According to r2SCAN meta-GGA, the W–vacancy complex (W_In–V_Ga) in Ga1 In1 O4 Zn1 (P2/m) (cation-ordered phase, lowest-total-energy configuration at each defect charge) (remark: the supercell may bias an open shell's anisotropy; not checked against measurements) has a strain derivative of the defect formation energy, dE_f/dε, for biaxial tension in the (001) plane, q = +2, EF at the VBM of 55 meV/% and a strain sensitivity of the charged-state formation energy at the VBM, q = +2, uniaxial tensile stress along [100], signed per unit tensile strain of 20 meV/%.

At the HSE06 hybrid DFT level, the F–vacancy complex (F_O–V_O) in baddeleyite-type HfO2 (global-minimum configuration found for each charge state) (remark: the supercell may bias an open shell's anisotropy; not checked against measurements) shows a dE_f/dε for biaxial strain in the (001) plane, tension positive, q = 0 of -17 meV/% and a strain coefficient of the formation energy for uniaxial stress along [100], tension positive, charge state q = 0 of -4 meV/%.

According to DD-r²SCAN, substitutional Mn on the Hf site (Mn_Hf) in Hf1 O4 Si1 (I41/amd) (global-minimum configuration found for each charge state) (remark: the supercell may bias an open shell's anisotropy; not checked against measurements) has a strain derivative of the defect formation energy, dE_f/dε, for biaxial tension in the (001) plane, q = -1, EF at the VBM of 188 meV/%, a dE_f/dε for uniaxial stress ∥ [100] (ε > 0 in tension, q = -1, EF = E_VBM, min. over orientations) of 69 meV/% and a strain coefficient of the formation energy (tension positive) for uniaxial loading along [100] with free lateral relaxation, most positive over orientations, charge -1, Fermi level at EV of 109 meV/%.

At the HSE06 hybrid DFT level, the F–N complex (F_O–N_O) in rock-salt MgO (global-minimum configuration found for each charge state) (remark: the supercell may bias an open shell's anisotropy; not checked against measurements) shows a min. slope of formation energy vs. (001) biaxial tensile strain across orientational variants of the defect, q = +1, EF = VBM of -78 meV/%, a (dE_f/dε_∥)_max over orientations, (001) biaxial strain, tension positive, q = +1, EF = E_VBM of -60 meV/%, a dE_f/dε for uniaxial stress ∥ [110] (ε > 0 in tension, q = +1, EF = E_VBM, min. over orientations) of -53 meV/% and a strain coefficient of the formation energy (tension positive) for uniaxial loading along [110] with free lateral relaxation, most positive over orientations, charge +1, Fermi level at EV of -22 meV/%.